Simulation summary

* germanium ditelluride (#122): HSE06 with spin-orbit coupling where it matters, at 300 K density of states effective mass for electrons mde with the HSE06 hybrid functional 0.67 mₑ
* CsRb₂TlRe₄Te₁₀ (#146), temperature: 300: r2SCAN+rVV10 κL along the highest-κ direction at 300 K (r2SCAN, BTE) 0.16 W m⁻¹ K⁻¹, direction-averaged phonon thermal conductivity of the isotopically pure crystal at 300 K from the Boltzmann transport equation with r2SCAN 0.16 W m⁻¹ K⁻¹, four-phonon scattering fraction for heat-carrying modes at 300 K from the Boltzmann transport equation with r2SCAN 24.0 %, mean free path above which phonons carry half of the heat at 300 K (Boltzmann transport, r²SCAN) 10.5 nm, r2SCAN-BTE κl ∥ a at 300 K 0.16 W m⁻¹ K⁻¹, κph(300 K) parallel to b from the Peierls–Boltzmann equation at the r²SCAN level 0.16 W m⁻¹ K⁻¹
* ditantalum boride (#140): DFT-r2SCAN shear modulus G 193 GPa, Young's modulus 465 GPa
* BiIr₃S₆ (#163): DFT-r2SCAN shear modulus G 39 GPa, Young's modulus 100 GPa
* Hf5ZrN4 (C2/m): r2SCAN, from the optical spectrum intraband plasma frequency 3.60 eV
* Sr₃PbMg₂Mo₂O₁₂ (#86): DFT-PBEsol E_f -2.52 eV per atom
* VRu₂Rh₈Ir (#25): DFT-r2SCAN ratio of the second-largest to the largest principal plasma energy 0.71, solar absorptance αs (flat surface) 24 %, light transmittance τv of a layer of thickness 10 nm under daylight illumination 8 %, plasmonic figure of merit −ε′/ε″ at 633 nm 0.50, reflectance at 633 nm 74 %, reflectance difference between polarizations at 633 nm 4 points
* C₈F (#187): DFT-r2SCAN compression modulus 141 GPa
* GdNiO2 (C2/m): r2SCAN+DMFT at 600 K with no U on the anions threshold energy hν for an absorption coefficient of 5 per μm (insulator, DMFT) 3.1 eV, solar absorptance αs of a 200 nm thick film (DMFT) 17 %, α(633 nm) from DMFT 1.8 per μm, reflectivity at 633 nm (DMFT) 15 %, PM-state gap in the DMFT optical-response calculation 1.8 eV
* α-lead orthovanadate: r2SCAN+U, an upper bound polar well depth 11.9 meV atom⁻¹, ferroelectric switching barrier 11.9 meV atom⁻¹
* Ir₂Pt₆BeSi₃ (#65): DFT-r2SCAN total magnetic moment per atom 0.00 μ_B/atom
* CaMnB₄(2 1 1) slab (#55): DFT-r2SCAN E_surf 1.99 J/m²
* InGaVO₄ (#160): r2SCAN, for the best-conducting or the mean polarisation ħω at interband Im ε = 1 (best-conducting or mean polarization) 0.97 eV, energy of the first plasmon for the polarisation of highest conductivity or averaged over polarisations 2.49 eV
* nickel tantalate (#60): r2SCAN+U, with HSE06's ε∞ frequency of the highest optical mode at the Γ point (LO–TO splitting included) 877 cm⁻¹, largest principal refractive index 2.22
* scandium tellurate (#136): DD-r2SCANH with spin-orbit coupling calculated band-gap energy 5.42 eV
* Nb₂MoC₂Cl₂ (#166): DFT-r2SCAN ratio of the second-largest to the largest principal plasma energy 1, solar absorptance αs (flat surface) 52 %, light transmittance τv of a layer of thickness 10 nm under daylight illumination 34 %, plasmonic figure of merit −ε′/ε″ at 633 nm 0.00, reflectance at 633 nm 40 %, reflectance difference between polarizations at 633 nm 15 points